Calculated properties

[r2SCAN with HSE06 band edges] alpha-Si3N4 in P31c, interstitial C (remark: a lower state may be missing; a charge may not be stable; an unsure finite-size correction; the carriers may be the host's own; the host's gap may be too narrow): transition level above valence band (+4/+2) = 0.01 eV, transition level below conduction band (+4/+2) = 6.12 eV
[hybrid DFT (HSE06)] 2H-tungsten(IV) selenide, Si at an interstitial site (remark: a lower state may be missing; this method missed its lab check): transition level above valence band (+2/0) = 0.70 eV, transition level below conduction band (+2/0) = 0.82 eV, transition level above valence band (0/-2) = 0.85 eV, transition level below conduction band (0/-2) = 0.66 eV